{"formula": "La4Ti3O12", "sg": "R-3", "case": "(01-12) surface", "xc": "DFT-r2SCAN", "surface energy γ [J m⁻²]": 1.21}
{"formula": "NaOsCl6", "sg": "R-3", "xc": "r2SCAN+rVV10", "enthalpy of formation [eV/atom]": -1.04}
{"formula": "KTaOBr4", "sg": "C2", "xc": "HSE06+D3", "net magnetization [μB/atom]": 0.00}
{"formula": "Zr3N", "sg": "P6322", "xc": "DFT-PBEsol", "intrinsic resistivity at 300 K [μΩ-cm]": 52.5}
{"formula": "TiSnO4", "sg": "Pc", "xc": "DFT-r2SCAN", "cell volume per atom [Å³/atom]": 11.3}
{"formula": "Cs4TeS5", "sg": "Pmc21", "xc": "r2SCAN+rVV10", "enthalpy of formation [eV/atom]": -1.01}
{"formula": "Sr2Ti2O5", "sg": "P4/mmm", "xc": "DFT-r2SCAN", "middle principal plasma frequency normalised by the highest": 0.44, "avg. imaginary dielectric constant from band-to-band transitions (800–2500 nm)": 0.8, "volume-normalized absorption cross-section of a small spherical particle in water, averaged over λ = 700–1350 nm [μm² per μm³]": 16.0, "volume-normalized absorption cross-section of a small spherical particle in water, averaged over λ = 400–700 nm [μm² per μm³]": 9.8}
{"formula": "SrGa2O4", "sg": "Pnma", "xc": "DFT-r2SCAN", "crystallographic density Dx [g/cm^3]": 6.28, "energy relative to competing phases [meV atom⁻¹]": 101, "atomization energy per atom [eV/atom]": 5.05}